DFT results

Crystal, Space group, Case, Theory, Remark, Result
Ru, P63/mmc, Pt on Ru's site at the I1 stacking fault on (0001), r2SCAN, not checked against measurements; the reference site may not be converged, "ΔE_seg (site adjacent to the fault plane, nearest position, negative = segregation favored) -0.262 eV"
tungsten (W), Im-3m, Rh replacing W at the peak of the γ-surface path for a 1/2[11-1] displacement on (112), PBEsol on r2SCAN geometries, not checked against measurements, "ΔE_seg (site adjacent to the fault plane, nearest position, negative = segregation favored) -1.224 eV"
copper (Cu), Fm-3m, Ir replacing Cu at the peak of the γ-surface path for a 1/6[11-2] displacement on (111), PBEsol on r2SCAN geometries, not checked against measurements, "ΔE_seg (site adjacent to the fault plane, nearest position, negative = segregation favored) 0.007 eV; segregation energy at the lowest-energy site near the fault (negative = bound) -0.009 eV"
germanium (Ge), Fd-3m, "substitutional Sb on the Ge site at the (111) intrinsic stacking fault, q = +1", r2SCAN (VASP), not checked against measurements, "ΔE_seg (site adjacent to the fault plane, nearest position, negative = segregation favored) -0.068 eV"